Simulation summary

* clean Rh(111) surface, C atom (in C2H5Zn; bonded to 2 H, C and Zn) of reacted ZnEt2 (split into C2H5Zn (on Rh) and C2H5 (on Rh)), adsorbed at an areal density of 1.01/nm²: RPBE ΔSCF on r²SCAN+rVV10 geometries (remark: its lab check passed, but had no case like this; other products may be lower; a charge-transfer final state, so the main line may lie higher) EB(C 1s) (EF = 0, calibrated to one experimental line) 283.11 eV
* bixbyite-phase Y₂O₃(111) after hydroxylation, with 3.1 OH/nm² in bridging positions, C atom (in C2H5S; bonded to 2 H, C and S) of the adsorbed product of the step OH* + EtSH → SEt* + H2O, adsorbed at an areal density of 0.52/nm²: r²SCAN ΔSCF on r²SCAN+rVV10 geometries (remark: its lab check passed, but had no case like this; the product may have lower forms) EB(C 1s) (adsorbate-free surface E_vac = 0, calibrated to one experimental line) 289.67 eV
* hydroxylated monoclinic HfO2(-111), with 2.3 terminal OH and 2.3 bridging OH per nm², C atom (in C6H15O3Si; bonded to 3 H and C; one of 3 alike) of the adsorbed product of the step O-H* + Si(OEt)4 → O-Si(OEt)3* + EtOH, coverage 0.76 per nm²: HSE06 ΔSCF on r²SCAN+rVV10 geometries (remark: its lab check passed, but had no case like this; the product may have lower forms) EB(C 1s) (adsorbate-free surface E_vac = 0, calibrated to one experimental line) 289.72 eV
* clean NiAl(110), C atom (bonded to 3 H and C) of intact adsorbed acetic acid, adsorbed at an areal density of 1.08/nm²: RPBE ΔSCF on r²SCAN+rVV10 geometries (remark: its lab check passed, but had no case like this; at best metastable, as a reacted form is lower; the hole is probably overscreened in this small cell; a charge-transfer final state, so the main line may lie higher) EB(C 1s) (EF = 0, calibrated to one experimental line) 286.36 eV
* clean Cu(111) surface, C atom (bonded to H, 2 C and Hf; one of 5 alike) of intact adsorbed HfCp(NMe2)3, adsorbed at an areal density of 0.67/nm²: PBEsol ΔSCF on r²SCAN+rVV10 geometries (remark: its lab check passed, but had no case like this; a charge-transfer final state, so the main line may lie higher) EB(C 1s) (EF = 0, calibrated to one experimental line) 285.33 eV
* clean monoclinic ZrO₂(1̄11) surface, C atom (in C5H7O2; bonded to O and 2 C; one of 2 alike) of reacted acetylacetone (enol) (split into C5H7O2 (on Zr) and H (on O)), adsorbed at an areal density of 0.75/nm²: PBEsol ΔSCF on r²SCAN+rVV10 geometries (remark: its lab check passed, but had no case like this; other products may be lower) EB(C 1s) (adsorbate-free surface E_vac = 0, calibrated to one experimental line) 292.10 eV
* amorphous SiO₂ with a surface fluorine density of 4.1 nm⁻², C atom (in CH3; bonded to 3 H, and to Si of the surface) of reacted AlMe2Cl (split into CH3AlCl (on O) and CH3 (on Si)), adsorbed at an areal density of 0.69/nm²: HSE06 ΔSCF on r²SCAN+rVV10 geometries (remark: its lab check passed, but had no case like this; one small patch, and a learned potential made the glass; the surface is metastable, as it has a lower form; other products may be lower) EB(C 1s) (adsorbate-free surface E_vac = 0, calibrated to one experimental line) 290.59 eV
* clean Ru(0001) surface, C atom (in C9H9O3Ru; bonded to 2 H, C and Ru) of the adsorbed product of the step Ru(dmbd)(CO)3 → C9H9O3Ru* + H* (Ru(dmbd)(CO)3 dissociates at a C-H bond of one of the diene's methyls; dmbd = 2,3-dimethylbutadiene), adsorbed at an areal density of 0.99/nm²: RPBE ΔSCF on r²SCAN+rVV10 geometries (remark: its lab check passed, but had no case like this; the product may have lower forms) EB(C 1s) (EF = 0, calibrated to one experimental line) 284.25 eV
* bare NiSi(010), in the setting Pnma, whose b is the shortest axis, C atom (bonded to 3 H and N; one of 4 alike) of intact adsorbed SiH2(NMe2)2, coverage 0.89 per nm²: RPBE ΔSCF on r²SCAN+rVV10 geometries (remark: its lab check passed, but had no case like this; the thin slab distorts; the surface is metastable, as it has a lower form; the hole is probably overscreened in this small cell; a charge-transfer final state, so the main line may lie higher) EB(C 1s) (EF = 0, calibrated to one experimental line) 286.52 eV
* gaseous 1,3-diisopropyltriazene (Htriaz), C atom (bonded to 3 H and C; C-C 1.53 Å; one of 2 alike), isolated, in vacuum: PBEsol ΔSCF on r²SCAN+rVV10 geometries C 1s photoelectron peak position on a vacuum-referenced binding-energy scale calibrated with one experimental line 290.54 eV, XPS chemical shift of C 1s vs. C bonded to 4 H in CH₄(g) -0.30 eV
* (0001)-oriented β-Si₃N₄ with surface concentrations of 6.0 × 10¹⁴ NH₂/cm² and 6.0 × 10¹⁴ NH/cm², C atom (in C6H15O3Si; bonded to 3 H and C; one of 3 alike) of the adsorbed product of the step N-H* + Si(OEt)4 → N-Si(OEt)3* + EtOH, adsorbed at an areal density of 0.67/nm²: r²SCAN ΔSCF on r²SCAN+rVV10 geometries (remark: its lab check passed, but had no case like this; the product may have lower forms) EB(C 1s) (adsorbate-free surface E_vac = 0, calibrated to one experimental line) 289.33 eV
* gaseous triethylborane (BEt3), C atom (bonded to 2 H, C and B; one of 3 alike), isolated, in vacuum: PBEsol ΔSCF on r²SCAN+rVV10 geometries C 1s photoelectron peak position on a vacuum-referenced binding-energy scale calibrated with one experimental line 289.86 eV, XPS chemical shift of C 1s vs. C bonded to 4 H in CH₄(g) -0.98 eV
* bare W(110), C atom (bonded to H and 2 C, and to 2 W of the surface; one of 2 alike) of intact adsorbed aniline, coverage 0.88 per nm²: RPBE ΔSCF on r²SCAN+rVV10 geometries (remark: its lab check passed, but had no case like this) EB(C 1s) (EF = 0, calibrated to one experimental line) 284.59 eV
* clean RuAl(110), C atom (bonded to 3 H and Al, and to Ru of the surface; one of 2 alike) of intact adsorbed AlMe3, adsorbed at an areal density of 1.00/nm²: RPBE ΔSCF on r²SCAN+rVV10 geometries (remark: its lab check passed, but had no case like this) EB(C 1s) (EF = 0, calibrated to one experimental line) 283.84 eV
* Si(111), with one H on each top Si atom, C atom (in C5H9O2; bonded to 3 H and C; one of 2 alike) of reacted acetylacetone (enol) (turned into C5H9O2 (with H from the slab, on Si)), coverage 0.87 per nm²: HSE06 ΔSCF on r²SCAN+rVV10 geometries (remark: other products may be lower) EB(C 1s) (adsorbate-free surface E_vac = 0, calibrated to one experimental line) 289.37 eV
* gaseous (hexafluoroacetylacetonato)(vinyltrimethylsilane)copper (Cu(hfac)(vtms)), C atom (bonded to H, C, Si and Cu), isolated, in vacuum: HSE06 ΔSCF on r²SCAN+rVV10 geometries (remark: its lab check passed, but lacked some of these elements) C 1s photoelectron peak position on a vacuum-referenced binding-energy scale calibrated with one experimental line 290.30 eV, XPS chemical shift of C 1s vs. C bonded to 4 H in CH₄(g) -0.54 eV